{"compound": "hexagonal La2O3", "space_group": "P-3m1", "system": "Ge on La's site next to N on O's site, charge +2, on the O site with 4 La at 2.37 to 2.45 Å", "method": "r2SCAN", "remark": "such values missed their lab check, which had only other elements", "La 3d initial-state CLS (binding-energy scale, perfect-crystal reference) of one atom at a distance of 2.9 Å from the defect centre [eV]": 0.28, "La 3d initial-state CLS (binding-energy scale, perfect-crystal reference) of one atom at a distance of 3.2 Å from the defect centre [eV]": 0.25, "La 3d initial-state CLS (binding-energy scale, perfect-crystal reference) of one atom at a distance of 3.3 Å from the defect centre [eV]": 0.07, "La 3d initial-state CLS (binding-energy scale, perfect-crystal reference) of one atom at a distance of 3.4 Å from the defect centre [eV]": 0.11, "La 3d initial-state CLS (binding-energy scale, perfect-crystal reference) of one atom at a distance of 3.9 Å from the defect centre [eV]": 0.46, "La 3d initial-state CLS (binding-energy scale, perfect-crystal reference) of one atom at a distance of 4.2 Å from the defect centre [eV]": 0.34}